Simulation summary

We ran r²SCAN on Pt7PdGeSi7 (space group Pm) (+1.5% strain along [001], no Poisson relaxation) and found that its mean nearest-neighbour (NN) spacing is 2.430 angstrom, its shortest bond length from Si to its first coordination sphere is 2.409 angstrom and its longest Si bond length in the first coordination shell is 2.917 angstrom. We ran r²SCAN on RbN2 (space group I4/mmm) (biaxial ε∥ = -1.5%, (100) plane) and found that its softest optical mode frequency at q = 0 (negative if unstable) is 166.6 cm-1. We ran r²SCAN on ordered Hf0.75Zr0.25O2 (space group Cmmm) and found that its V/N is 10.7 Å³/atom. We ran LDA on ordered Mg0.5Zn0.5O (space group P4/mmm) and found that its lattice parameter a is 2.970 angstrom, its lattice constant c is 4.190 angstrom, its mass per unit volume is 5.469 g cm⁻³, its mean nearest-neighbour (NN) spacing is 2.095 angstrom and its minimum nearest-neighbour distance for Zn is 2.095 angstrom. We ran TASK on ordered Hf0.25Zr0.75S2 (space group P-43m) and found that its calculated band gap Eg is 1.87 eV. When a sheet of WMoS2Se2 is calculated with GGA-PBE, the lattice parameter a is 3.249 angstrom, the b-axis lattice constant is 5.628 angstrom, the mean nearest-neighbour (NN) spacing is 2.458 angstrom and the vertical height h between the lowest and highest atoms is 3.382 angstrom. We ran SevenNet-0 (machine-learned potential) on LiYZr2O6 (space group Amm2) and found that its V/N is 14.5 Å³/atom. We ran PET-OMat-S (machine-learned potential) on WMn3O8 (space group C2/m) (remark: without LO-TO splitting) and found that its highest-frequency Γ mode without LO–TO splitting is 796 cm-1. We ran GGA-PBE on W2MoC2Si (space group Amm2) and found that its lattice parameter a is 2.841 angstrom, its b-axis lattice constant is 2.944 angstrom, its lattice constant c is 17.62 angstrom, its mass per unit volume is 11.63 g cm⁻³, its mean nearest-neighbour (NN) spacing is 2.256 angstrom and its shortest bond length from W to its first coordination sphere is 2.189 angstrom. When Cr3Hf2ZrN6 (space group Amm2) (+3% shear strain between [010] and [100]) is calculated with PET-OMat-S (machine-learned potential), the strain energy per atom is 3.296 meV/atom and the τ_shear is 3.360 GPa. When tetragonal CaTiO3 (space group I4/mcm) (biaxial ε∥ = -2.4%, (001) plane) is calculated with r²SCAN, the strain energy per atom is 14.76 meV/atom and the avg. in-plane stress (+ = tension) is -8.727 GPa. We ran LDA on InGa2As2Sb (space group P3m1) (+2% biaxial strain in the (10-10) plane) and found that its strain energy per atom is 7.352 meV/atom and its avg. in-plane stress (+ = tension) is 2.289 GPa.